Relaxed structures from a DFT study of one Kr atom in amorphous MgAl2O4

They can include metastable forms, forms that only their symmetry keeps from distorting, and reference structures, such as a clean host or a free molecule. Many lattices were held, and may come from another functional. Learned potentials proposed many of the starting structures, and made any amorphous part.

A cell of the film with one added Kr (30 Al, 1 Kr, 15 Mg and 60 O atoms), relaxed in r2SCAN+rVV10:
106
Lattice="10.2753 0.0118 -0.1929 0.0118 10.4758 -0.1255 -0.1924 -0.1262 10.6715" pbc="T T T"
Mg 6.411 0.273 -0.042
O 5.267 3.587 0.038
O 2.989 1.569 0.062
O 1.43 3.671 0.109
Mg 9.737 4.259 0.245
O 0.289 1.15 0.268
Al 5.769 7.726 0.305
O 7.587 2.037 0.43
O 7.893 4.875 0.366
O 4.005 8.114 0.38
O 9.945 8.509 0.709
Al 2.037 5.245 0.801
O 1.927 7.023 0.792
Mg 3.4 10.183 0.776
Al 6.819 3.619 0.855
Al 1.464 2.041 1.282
O 7.32 8.122 1.349
Al 8.55 9.392 1.295
O 5.25 10.455 1.362
O 9.93 2.789 1.787
O 0.457 5.306 1.825
O 5.299 6.911 1.942
Al 3.486 7.212 1.859
Mg 0.524 7.287 2.122
O 3.166 5.413 2.227
O 2.272 0.639 2.254
Mg 8.323 1.93 2.356
O 7.826 0.104 2.532
O 7.167 3.544 2.615
O 1.95 3.131 2.861
Al 6.652 7.505 2.867
Al 6.103 10.431 2.892
Al 0.336 4.007 2.984
O 2.462 8.206 2.989
Al 1.846 9.883 3.289
Al 2.962 4.361 3.606
O 0.148 9.993 3.577
Mg 3.431 1.617 3.797
O 6.154 8.897 3.819
O 5.486 1.304 3.945
O 7.646 6.35 3.906
Al 7.716 4.51 3.953
O 0.056 7.173 3.973
O 9.513 4.353 4.113
Kr 4.936 6.024 4.407
O 4.063 3.416 4.573
O 2.89 0.003 4.686
Mg 1.812 7.267 4.78
O 1.817 5.076 4.863
Al 9.031 7.062 4.858
Al 10.042 9.621 5.02
Al 5.637 2.462 5.283
O 6.762 3.966 5.346
O 8.57 8.668 5.38
O 3.446 7.781 5.712
Mg 6.551 8.946 5.743
Al 0.24 4.616 5.869
O 1.193 8.826 5.949
O 1.85 2.496 6.027
Al 3.164 9.532 5.968
O 9.749 0.566 6.214
Mg 3.033 4.182 6.324
O 9.618 6.12 6.275
O 6.87 1.573 6.411
O 9.535 3.368 6.432
O 4.462 1.905 6.604
Mg 6.238 5.307 6.707
O 4.849 9.726 6.683
Al 0.324 2.043 6.83
O 6.072 7.324 6.993
Al 4.24 7.081 7.076
O 4.327 5.335 7.206
Al 2.848 1.764 7.339
Mg 7.868 3.023 7.343
Al 5.669 0.725 7.376
O 2.571 0.022 7.614
Al 8.713 0.114 7.604
O 1.286 4.817 7.553
O 7.193 9.741 7.556
Mg 1.358 8.833 7.886
O 6.915 4.466 8.244
Al -0.022 5.935 8.17
O 3.263 7.746 8.328
O 1.168 2.129 8.39
Al 6.761 8.187 8.434
O 9.968 9.707 8.413
O 8.568 1.597 8.547
O 3.398 3.099 8.575
Mg 3.999 9.55 8.751
O 0.656 7.334 9.01
O 8.23 7.361 8.982
O 5.088 0.925 9.12
Al 1.788 3.82 9.05
Mg 4.662 4.894 9.218
O 9.413 5.017 9.16
Mg 1.285 0.538 9.535
Al 7.621 5.567 9.466
Al 9.565 8.419 9.616
O 5.71 8.89 9.642
O 2.706 5.34 9.835
O 5.945 6.354 9.753
O 2.176 9.351 9.845
Al 2.407 7.461 9.909
Al 4.141 2.206 9.95
Al 8.742 1.131 10.214
O 8.116 9.967 10.333

A cell of the film with one added Kr (30 Al, 1 Kr, 15 Mg and 60 O atoms), relaxed in r2SCAN+rVV10:
106
Lattice="10.2753 0.0118 -0.1929 0.0118 10.4758 -0.1255 -0.1924 -0.1262 10.6715" pbc="T T T"
Mg 6.342 0.303 -0.002
Mg 9.751 4.231 0.22
O 0.187 1.233 0.321
O 1.51 3.529 0.274
O 7.963 4.922 0.306
Al 5.749 7.764 0.369
O 3.993 8.07 0.421
O 7.484 2.059 0.52
O 9.909 8.502 0.697
Al 6.842 3.726 0.777
O 1.916 6.97 0.769
Mg 3.446 10.184 0.772
Al 2.035 5.199 0.859
Al 8.474 9.338 1.237
O 7.249 8.068 1.426
O 5.283 10.34 1.469
Al 1.063 2.037 1.618
O 0.403 5.285 1.816
Al 3.439 7.215 1.924
Kr 4.312 2.658 2.041
O 9.73 2.79 1.964
O 2.134 0.665 2.063
O 5.189 6.892 2.149
Mg 0.513 7.293 2.098
O 3.046 5.46 2.369
O 7.905 0.043 2.505
O 7.112 3.808 2.537
Mg 7.971 1.973 2.578
O 2.374 8.261 2.935
Al 6.532 7.547 2.987
Al 6.206 10.438 2.953
Al 0.14 4.099 3.062
O 1.696 3.168 3.193
Al 1.879 9.962 3.214
O 0.252 10.203 3.692
Al 2.844 4.452 3.752
O 6.168 1.51 3.893
Al 7.579 4.674 3.943
O 0.021 7.209 3.947
O 6.146 8.965 3.917
O 7.495 6.476 4.09
O 9.375 4.543 4.184
Mg 2.974 1.901 4.525
O 3.032 0.003 4.56
Mg 1.814 7.295 4.75
O 4.007 3.635 4.755
Al 9.037 7.096 4.89
O 1.741 5.173 4.999
Al 10.111 9.674 5.065
Al 5.76 2.519 5.29
O 6.67 4.092 5.303
O 8.651 8.712 5.411
O 3.568 7.723 5.54
Mg 6.655 8.883 5.775
Al 0.183 4.679 5.901
O 1.288 8.835 5.926
Al 3.247 9.498 5.868
O 1.863 2.419 6.058
O 9.793 0.577 6.305
O 9.651 6.182 6.333
O 4.444 1.739 6.382
O 9.561 3.375 6.442
O 6.92 1.72 6.477
Mg 3.016 4.325 6.478
Mg 6.252 5.406 6.648
O 4.91 9.664 6.631
Al 0.338 2.055 6.915
Al 4.302 7.203 7.021
O 6.138 7.369 7.026
O 4.374 5.462 7.199
Al 5.783 0.662 7.264
Al 2.906 1.714 7.352
O 2.633 -0.017 7.532
Mg 7.917 3.086 7.457
O 7.237 9.769 7.534
O 1.317 4.767 7.613
Al 8.755 0.144 7.689
Mg 1.402 8.884 7.883
O 6.996 4.614 8.179
Al 0.055 5.92 8.192
O 3.286 7.803 8.307
O 3.46 3.127 8.4
O 1.224 2.106 8.452
Al 6.761 8.251 8.493
O 10.001 9.718 8.461
O 8.612 1.64 8.619
Mg 3.941 9.708 8.81
O 5.462 1.041 8.947
O 0.703 7.331 8.989
O 8.252 7.41 9.006
Al 1.846 3.746 9.124
O 9.485 5.016 9.173
Mg 4.69 5.05 9.176
Al 7.67 5.651 9.445
Al 9.647 8.392 9.603
Mg 1.312 0.571 9.7
Al 4.409 2.243 9.654
O 5.643 8.945 9.667
O 5.981 6.431 9.802
O 2.724 5.21 9.896
Al 2.408 7.501 9.917
O 2.084 9.298 9.896
O 3.268 1.056 10.206
Al 8.63 1.153 10.295
O 8.028 9.982 10.322
O 5.225 3.576 10.412

A cell of the film (30 Al, 15 Mg and 60 O atoms), relaxed in r2SCAN+rVV10:
105
Lattice="10.2753 0.0118 -0.1929 0.0118 10.4758 -0.1255 -0.1924 -0.1262 10.6715" pbc="T T T"
Mg 6.392 0.268 -0.039
O 5.281 3.578 0.024
O 2.989 1.573 0.051
O 1.45 3.688 0.114
O 0.288 1.174 0.254
Mg 9.753 4.25 0.259
O 7.604 2.032 0.44
O 7.911 4.851 0.365
Al 5.768 7.691 0.374
O 4.019 8.047 0.407
O 9.889 8.495 0.734
Al 2.036 5.271 0.804
O 1.902 7.041 0.78
Mg 3.394 10.201 0.783
Al 6.825 3.608 0.855
Al 1.457 2.056 1.295
Al 8.483 9.368 1.32
O 7.254 8.094 1.449
O 5.237 10.452 1.37
O 9.987 2.785 1.831
O 0.462 5.312 1.84
Al 3.454 7.232 1.915
Mg 0.508 7.299 2.135
O 3.144 5.457 2.249
O 5.208 6.91 2.162
O 2.249 0.663 2.253
Mg 8.357 1.931 2.362
O 7.795 0.119 2.541
O 7.184 3.545 2.61
O 1.997 3.158 2.908
Al 6.053 0.017 3.041
Al 0.364 4.033 3.024
Al 6.55 7.542 3.007
O 2.378 8.231 2.974
Al 1.823 9.916 3.288
Al 2.994 4.432 3.623
O 0.137 10.031 3.619
O 5.421 1.389 3.928
Mg 3.356 1.699 3.895
Al 7.672 4.544 3.944
O 6.133 8.99 3.889
O 0.001 7.199 3.994
O 9.48 4.415 4.106
O 7.507 6.379 4.051
O 4.12 3.597 4.624
O 2.89 0.002 4.682
Mg 1.815 7.249 4.748
O 1.779 5.096 4.852
Al 8.988 7.063 4.899
Al 10.074 9.59 5.048
Al 5.633 2.519 5.282
O 6.741 4.001 5.329
O 8.587 8.676 5.446
O 3.56 7.716 5.54
Mg 6.561 8.954 5.78
Al 0.21 4.635 5.868
Al 3.178 9.48 5.93
O 1.875 2.487 5.993
O 1.257 8.784 5.954
O 9.789 0.54 6.241
Mg 3.032 4.217 6.312
O 9.592 6.117 6.303
O 6.861 1.598 6.399
O 9.539 3.348 6.404
O 4.453 1.902 6.573
Mg 6.259 5.347 6.645
O 4.843 9.71 6.689
Al 0.346 2.037 6.809
Al 4.26 7.087 6.987
O 6.09 7.336 7
O 4.358 5.352 7.132
Al 2.856 1.76 7.328
Al 5.662 0.732 7.357
Mg 7.873 3.031 7.352
O 1.284 4.818 7.547
O 2.573 0.017 7.597
Al 8.728 0.103 7.614
O 7.187 9.76 7.577
Mg 1.373 8.834 7.901
O 6.903 4.499 8.217
Al -0.021 5.933 8.182
O 3.254 7.74 8.249
O 1.187 2.135 8.372
O 9.971 9.698 8.442
O 8.563 1.59 8.547
Al 6.761 8.202 8.453
O 3.413 3.114 8.561
Mg 4.007 9.539 8.728
Al 1.8 3.827 9.047
O 0.656 7.332 9.015
O 8.218 7.357 9.003
O 5.086 0.923 9.105
Mg 4.697 4.888 9.176
O 9.414 5.004 9.162
Mg 1.303 0.54 9.538
Al 7.618 5.558 9.475
Al 9.565 8.401 9.637
O 5.696 8.863 9.671
O 2.717 5.363 9.823
O 5.944 6.316 9.833
O 2.22 9.337 9.841
Al 4.144 2.207 9.94
Al 2.439 7.425 9.894
Al 8.736 1.111 10.213
O 8.091 9.954 10.352
